- Li3AgIn4S8 [P-4]: derived from HSE06, and from the study of doping limits (r2SCAN, against HSE06's band edges) energy difference between the n-type and p-type doping limits 1.72 eV
- cubic LiCs2Ge3As [P2_13]: derived from HSE06, and from the study of doping limits (r2SCAN, against HSE06's band edges) energy difference between the n-type and p-type doping limits 0.97 eV
- triclinic Al7Mg2Li3Sb4Te8 [P1]: derived from HSE06, and from the study of doping limits (r2SCAN+rVV10, against HSE06's band edges) energy difference between the n-type and p-type doping limits 0.46 eV
- monoclinic ordered Mg0.75Zn1.25PtO4 [P2/m]: derived from HSE06, and from the study of doping limits (r2SCAN, against HSE06's band edges) energy difference between the n-type and p-type doping limits 1.33 eV
- monoclinic ZnLi6Si3Te2Se8 [C2]: derived from HSE06, and from the study of doping limits (r2SCAN+rVV10, against HSE06's band edges) energy difference between the n-type and p-type doping limits 0.58 eV
- triclinic Ga4Li2NaSbTe6 [P1]: derived from HSE06, and from the study of doping limits (r2SCAN, against HSE06's band edges) energy difference between the n-type and p-type doping limits 0.80 eV
- trigonal Ca3Si2Te6 [P-31c]: derived from HSE06, and from the study of doping limits (r2SCAN, against HSE06's band edges) energy difference between the n-type and p-type doping limits 1.01 eV
- Al17P18H3 [Cm]: derived from HSE06, and from the study of doping limits (r2SCAN, against HSE06's band edges) energy difference between the n-type and p-type doping limits 0.56 eV
- rhombohedral ScYN2 [R-3m]: derived from HSE06, and from the study of doping limits (r2SCAN, against HSE06's band edges) energy difference between the n-type and p-type doping limits 3.14 eV
- orthorhombic Li4GeTeSe3 [Pmn2_1]: derived from HSE06, and from the study of doping limits (r2SCAN+rVV10, against HSE06's band edges) energy difference between the n-type and p-type doping limits 1.16 eV
- MgGaAlTe4 [I-4]: derived from HSE06, and from the study of doping limits (r2SCAN+rVV10, against HSE06's band edges) energy difference between the n-type and p-type doping limits 0.84 eV
- tetragonal GaRbGe4Se10 [I-4]: derived from HSE06, and from the study of doping limits (r2SCAN+rVV10, against HSE06's band edges) energy difference between the n-type and p-type doping limits 0.93 eV
- monoclinic Al2Si34C35O [Pm]: derived from HSE06, and from the study of doping limits (r2SCAN, against HSE06's band edges) energy difference between the n-type and p-type doping limits 0.79 eV
- monoclinic HgLi2SiSe4 [P2_1]: derived from HSE06, and from the study of doping limits (r2SCAN+rVV10, against HSE06's band edges) energy difference between the n-type and p-type doping limits 0.80 eV
- CuHgInTe3 [Cm]: derived from HSE06, and from the study of doping limits (r2SCAN+rVV10, against HSE06's band edges) energy difference between the n-type and p-type doping limits 0.46 eV
- tetragonal GaZnMgLiTe4 [I-4]: derived from HSE06+D3, and from the study of doping limits (r2SCAN, against HSE06's band edges) energy difference between the n-type and p-type doping limits 0.96 eV
- triclinic Ga4Mg5Li2Te12 [P1]: derived from HSE06, and from the study of doping limits (r2SCAN, against HSE06's band edges) energy difference between the n-type and p-type doping limits 0.31 eV
- monoclinic ordered MgIn0.2Ga1.2Al0.6Te4 [C2]: derived from HSE06, and from the study of doping limits (r2SCAN, against HSE06's band edges) energy difference between the n-type and p-type doping limits 0.78 eV
- triclinic AlIn2Mg4CuAgLiS10 [P1]: derived from HSE06, and from the study of doping limits (r2SCAN, against HSE06's band edges) energy difference between the n-type and p-type doping limits 0.62 eV
- tetragonal Zn4PS2Br [I-42m]: derived from HSE06, and from the study of doping limits (r2SCAN, against HSE06's band edges) energy difference between the n-type and p-type doping limits 0.57 eV
- rhombohedral ScSbSi2Se6 [R3]: derived from HSE06, and from the study of doping limits (r2SCAN+rVV10, against HSE06's band edges) energy difference between the n-type and p-type doping limits 1.09 eV
- tetragonal SnZn2S4 [I-4]: derived from HSE06, and from the study of doping limits (r2SCAN, against HSE06's band edges) energy difference between the n-type and p-type doping limits 1.66 eV
- Mg17Sb4Te11 [Imm2]: derived from HSE06, and from the study of doping limits (r2SCAN+rVV10, against HSE06's band edges) energy difference between the n-type and p-type doping limits 0.68 eV
- Zn4PS2I [I-4]: derived from HSE06, and from the study of doping limits (r2SCAN, against HSE06's band edges) energy difference between the n-type and p-type doping limits 0.56 eV
- monoclinic GaHgLiS3 [Cc]: derived from HSE06, and from the study of doping limits (r2SCAN, against HSE06's band edges) energy difference between the n-type and p-type doping limits 1.15 eV
- tetragonal ZnAg2O2 [P4_12_12]: derived from HSE06, and from the study of doping limits (r2SCAN, against HSE06's band edges) energy difference between the n-type and p-type doping limits 1.96 eV
- rhombohedral AlZnPSe [R3m]: derived from HSE06, and from the study of doping limits (r2SCAN+rVV10, against HSE06's band edges) energy difference between the n-type and p-type doping limits 1.10 eV
- Ca3MgSb2N6 [C2/m]: derived from HSE06, and from the study of doping limits (r2SCAN+rVV10, against HSE06's band edges) energy difference between the n-type and p-type doping limits 1.21 eV
- monoclinic GaSe2H [Cc]: derived from HSE06, and from the study of doping limits (r2SCAN, against HSE06's band edges) energy difference between the n-type and p-type doping limits 0.73 eV
- trigonal ScS2H [P3m1]: derived from HSE06, and from the study of doping limits (r2SCAN+rVV10, against HSE06's band edges) energy difference between the n-type and p-type doping limits 0.71 eV
- KInGe4Se9S [C2]: derived from HSE06, and from the study of doping limits (r2SCAN+rVV10, against HSE06's band edges) energy difference between the n-type and p-type doping limits 0.43 eV
- orthorhombic Li2GeSe3 [Cmc2_1]: derived from HSE06, and from the study of doping limits (r2SCAN+rVV10, against HSE06's band edges) energy difference between the n-type and p-type doping limits 1.15 eV